Computed values

Within r2SCAN+rVV10, one Li atom adsorbed on free-standing monolayer graphene with a pentagon-heptagon grain boundary of tilt angle 21.8° (at the transition state for passing through) (remark: the spin state depends on the k-mesh) is found to have a local magnetic moment on the Li atom from Hirshfeld partitioning of 0.00 Bohr magnetons and a total spin magnetic moment of 0.68 Bohr magnetons. Li adatom on free-standing single-layer 1H-MoS2 with a 21.8° tilt boundary of 5- and 7-fold rings containing S-S bonds (at the transition state for passing through) was studied in r2SCAN+rVV10 (remark: the spin state depends on the k-mesh), where its local magnetic moment on the Li atom from Hirshfeld partitioning equals 0.00 Bohr magnetons and its total spin magnetic moment equals 3 Bohr magnetons.